r2SCAN meta-GGA gives B7N5 (C2/m, monoclinic) a volume of 9.8 Å³/atom.
HSE06 hybrid DFT predicts that K3SeF (Pnma) has a computed least direct gap of 3.23 eV, a computed band gap with spin-orbit coupling of 3.12 eV, a density of 2.60 g/cm³ and an energy above competing phases of 16 meV/atom.
r2SCAN meta-GGA predicts that the (110) surface plane of Ge2Sb2O9 (C2/c, monoclinic) has an ionization energy of 7.54 eV.
r²SCAN+rVV10 gives Th2CAs (P6_3/mmc, hexagonal) a formation energy of -0.94 eV/atom.
r2SCAN meta-GGA predicts that RbNbB2O6 (Pc, monoclinic) has a formation energy of -2.70 eV/atom.
r2SCAN meta-GGA predicts that dilute-limit Al incorporation in β-tantalum heminitride has a heat of solution of Al on Ta's site of 1.01 eV, a heat of solution of Al on Ta's site at saturation of 1.74 eV, a change of volume by one atom of Al on Ta's site of -2.0 Å³ and a binding energy of Al on Ta's site with a vacancy of 0.67 eV.
HSE06 hybrid DFT gives IrN3F2 (Fdd2, orthorhombic) a computed least direct gap of 2.67 eV.
r2SCAN meta-GGA gives PbScO2 (R-3m) a formation energy of -2.62 eV/atom.
r²SCAN+rVV10 gives the (310) surface plane of Ag2CdSiTe2Se2 (C2, monoclinic) a surface energy of 0.41 J/m2.
r2SCAN meta-GGA predicts that the (001) surface of PbLa3Sb4Se4S8 (Pm) has an adsorption energy of whole H2O in r2SCAN of -0.61 eV.
r2SCAN meta-GGA gives Ca4Ga7AlO16 (Pm, monoclinic) a Young's modulus of 268 GPa.
r²SCAN+rVV10 gives BiAsSe (Pnma) a bulk modulus of 35 GPa.
r2SCAN meta-GGA gives Cu3In2Sn (P6/mmm, hexagonal) a volume of 18.5 Å³/atom.
r2SCAN meta-GGA predicts that Mg5Ta3N8 (R-3m, rhombohedral) has a volume of 10.4 Å³/atom.
r²SCAN+rVV10 predicts that Li2VF6 (P2/m) (remark: the magnetic order is undecided) has a net magnetic moment of 0.11 μB/atom.
HSE06 hybrid DFT gives Zn2Ti3O8 (P6_3mc, hexagonal) a formation energy of -2.66 eV/atom.
r²SCAN+rVV10 predicts that Al4Ge9SiO26 (P-1, triclinic) has a density of 5.61 g/cm³, an energy above competing phases of 41 meV/atom and a cohesive energy of 5.58 eV/atom.
r2SCAN meta-GGA gives RbNa2 (Fd-3m, cubic) a volume of 53.6 Å³/atom.
r2SCAN meta-GGA gives HfTiN2 (P4/mmm, tetragonal) a volume of 10.7 Å³/atom.
r²SCAN+rVV10 predicts that MoZn4In7Sn4Sb15Cl (P1, triclinic) has a net magnetic moment of 0.00 μB/atom.
r2SCAN meta-GGA predicts that the (001) surface plane of BiCu16Hg8Si7Te31I (Cm, monoclinic) has a surface energy of 0.34 J/m2.
G0W0@r²SCAN predicts that K2LiVO4 (Cmc2_1, orthorhombic) has a least direct gap by G0W0 from r2SCAN of 7.03 eV and an excess of the least direct gap over the band gap by G0W0 from r2SCAN of 0.04 eV.
r2SCAN meta-GGA predicts that the V_S⁰ defect in skutterudite Co2Ge3S3 (R-3, rhombohedral) (S-rich regime) has a formation energy of 3.44 eV.
r2SCAN meta-GGA predicts that Hf3AlN (Cmcm, orthorhombic) has a formation energy of -1.05 eV/atom.
r2SCAN meta-GGA predicts that Be2PN3 (Cmc2_1, orthorhombic) has an electronic permittivity by r2SCAN of 4.35.
a learned potential, on slabs that it relaxed and DFT didn't predicts that TcB3O8 (P21) has a mean surface energy of the equilibrium shape, from slabs that a learned potential relaxed and DFT didn't of 0.14 J/m², a share of the equilibrium shape on its main form of face, from slabs that a learned potential relaxed and DFT didn't of 73 %, a flatness of the equilibrium shape, from slabs that a learned potential relaxed and DFT didn't of 3.18, an elongation of the equilibrium shape, from slabs that a learned potential relaxed and DFT didn't of 4.99 and a sphericity of the equilibrium shape, from slabs that a learned potential relaxed and DFT didn't of 0.47.
r2SCAN meta-GGA gives La4O5(O2) (Iba2, orthorhombic) a formation energy of -3.32 eV/atom.
r²SCANh predicts that K8Ba3HgIr4O16 (C2, monoclinic) (remark: the magnetic order is undecided) has a net magnetic moment of 0.00 μB/atom.
r2SCAN meta-GGA predicts that the (130) surface plane of Nb5S4 (I4/m, tetragonal) has a work function of 3.80 eV.
r2SCAN meta-GGA predicts that cubic gadolinium digermanate has a bulk modulus of 210 GPa.
r²SCANh gives K16N15ClO16F32 (Cm, monoclinic) a formation energy of -1.41 eV/atom.
r²SCAN+D4 gives the (01-12) surface of LiSbS2 (R-3) a surface energy of 0.32 J/m2.